amorphous MoO3 with 4.1 OH per nm² (a model of molybdenum's native oxide), reaction RuCp2 → C10H9Ru* + H* (by C-H scission, and then H2O leaves to the gas, taking the surface's OH with it; RuCp2 = bis(cyclopentadienyl)ruthenium), 1.46 nm² cell
functional: HSE06-D3(BJ)//r2SCAN+rVV10
remark: not checked against measurements; a structure isn't fully relaxed; its electronic state is in doubt; one patch of a glass that a learned potential made
overall reaction energy, separated reactants to separated products: 0.04 eV

amorphous SiO2 with 4.1 OH/nm², reaction O-H* + Mo(MeCp)(CO)2(NO) → O-Mo(CO)2(NO)* + MeCpH (Mo(MeCp)(CO)2(NO) = dicarbonyl(methylcyclopentadienyl)(nitrosyl)molybdenum) at a full inhibitor layer of bis(dimethylamino)dimethylsilane (bound by SiMe2(NMe2)2 + H* → SiC4H12N* + C2H7N; 2.1 per nm²), 1.45 nm² cell
functional: optB88-vdW//r2SCAN+rVV10
remark: not checked against measurements; one patch of a glass that a learned potential made; the slab has a lower form
adsorbed-product state energy with respect to the isolated reactants: -0.21 eV
overall reaction energy, separated reactants to separated products: 0.52 eV

bare TiN(100), reaction Ru(tmm)(CO)3 → Ru(tmm)(CO)2* + CO* (Ru(tmm)(CO)3 = tricarbonyl(trimethylenemethane)ruthenium) at a full inhibitor layer of pentanenitrile (bound by BuCN → C5H8N* + ½ H2; 2.8 per nm²), 1.78 nm² cell
functional: rev-vdW-DF2//r2SCAN+rVV10
remark: not checked against measurements
adsorbed-product state energy with respect to the isolated reactants: -0.01 eV

hydroxylated monoclinic HfO2(-111) slab with a terminal OH density of 2.3 nm⁻² and a bridging OH density of 2.3 nm⁻², reaction MoO2Cl2 → MoO2Cl* + Cl* at a full inhibitor layer of (dimethylamino)trimethylsilane (bound by SiMe3(NMe2) + H* → SiC3H9* + C2H7N; 3.1 per nm²), 1.31 nm² cell
functional: r2SCAN+rVV10
remark: not checked against measurements; in the adsorbed product the ligand only bridges to the surface
adsorbed-product state energy with respect to the isolated reactants: -0.81 eV

amorphous-like RuO2 layer on Ru(0001) with 3.8 surface OH per nm² (modelling Ru's native oxide), reaction C3H9OSi* + H2O → C3H10OSi + OH* at a full inhibitor layer of (dimethylamino)trimethylsilane (bound by SiMe3(NMe2) + H* → SiC3H9* + C2H7N; 2.5 per nm²), 1.57 nm² cell
functional: rev-vdW-DF2//r2SCAN+rVV10
remark: r2SCAN+rVV10 missed its lab check on layers' densities and losses; its electronic state is in doubt; one patch of a glass that a learned potential made
overall reaction energy, separated reactants to separated products: 0.57 eV

Si(110) surface with each topmost Si atom capped by one hydrogen atom, reaction Si-H* + MoCl5 → Si-Cl* + MoHCl4, 1.25 nm² cell
functional: HSE06-D3(BJ)//r2SCAN+rVV10
remark: not checked against measurements
adsorbed-product state energy with respect to the isolated reactants: -0.98 eV
overall reaction energy, separated reactants to separated products: -0.36 eV
desorption energy E_des of the gas-phase product: 0.62 eV

bare tungsten(110), reaction AlMe3 → AlMe2* + Me* (AlMe3 = trimethylaluminium) at a full inhibitor layer of butanethiol (bound by BuSH → C4H9S* + ½ H2; 6.1 per nm²), 1.48 nm² cell
functional: r2SCAN+rVV10
remark: not checked against measurements; the inhibitors move aside, over an unknown barrier
adsorbed-product state energy with respect to the isolated reactants: 1.82 eV

β-Si3N4(0001) with 6.0 OH and 6.0 NH per nm², carrying the product of O-H* + Mo(PhEt)2 → O-Mo(PhEt)(PhEt·H)*, reaction Mo(PhEt)(PhEt·H)* + H2 → Mo(PhEt·H)(H2)* + PhEt (with the co-reactant's H-H bond parted), 1.50 nm² cell
functional: r2SCAN+rVV10
remark: not checked against measurements; the reference surface relaxed to a lower form; the slab has a lower form; the surface rearranged as it relaxed
overall reaction energy, separated reactants to separated products: 0.40 eV

bare ruthenium(0001), reaction Ru(EtCp)2 → C14H17Ru* + H* (by C-H scission; Ru(EtCp)2 = bis(ethylcyclopentadienyl)ruthenium) at a full inhibitor layer of (3-aminopropyl)triethoxysilane (bound by APTES → SiC9H22NO3* + ½ H2; 1.3 per nm²), less one molecule per cell,, 1.57 nm² cell
functional: optB88-vdW//r2SCAN+rVV10
remark: not checked against measurements
adsorbed-product state energy with respect to the isolated reactants: -1.70 eV

clean CoSi2(111) terminated by a Si-Co-Si trilayer, reaction [C4H9S]* + MoCl5 → Cl* + [C4H9S]MoCl4 at a full inhibitor layer of butanethiol (bound by BuSH → C4H9S* + H*; 3.6 per nm²), 1.10 nm² cell
functional: r2SCAN+rVV10
remark: not checked against measurements; other bonds change too
adsorbed-product state energy with respect to the isolated reactants: -1.36 eV
overall reaction energy, separated reactants to separated products: 0.33 eV

amorphous WO3 with 4.1 OH per nm² (a model of tungsten's native oxide), reaction Ru(chd)(CO)3 → C9H7O3Ru* + H* (by C-H scission; Ru(chd)(CO)3 = tricarbonyl(1,3-cyclohexadiene)ruthenium), 1.46 nm² cell
functional: HSE06-D3(BJ)//r2SCAN+rVV10
remark: not checked against measurements; one patch of a glass that a learned potential made; the product isn't quite the equation's
adsorbed-product state energy with respect to the isolated reactants: 0.47 eV

AlN(0001), with NH2 on three in four of the top Al atoms and NH3 on the rest, carrying the product of RuCpEt(CO)2 → Ru(C5H5)Et(CO)* + CO, reaction Ru(C5H5)Et(CO)* + H2 → RuH(C5H5)(CO)* + C2H6, 1.00 nm² cell
functional: optB88-vdW//r2SCAN+rVV10
remark: not checked against measurements; the polar slab has an unscreened field; the precursor's own reaction is doubtful
overall reaction energy, separated reactants to separated products: -0.78 eV